Computed values

Compound  System  Method  Remark  Lowest segregation energy, referenced to a substitutional site in bulk Ir (negative values favour segregation) [eV]
Ir(Co) Σ11 (113)/[1-10] symmetric tilt grain boundary, fcc Ir host with Co at the boundary  one solute per 0.86 nm² of boundary area  RPBE  the same calculation in r2SCAN missed its lab check  -0.11